When ZnPtCoTi [F-43m, no. 216] is calculated with PBEsol (remark: not the ground state), the elastic Debye temperature is 317.4 K.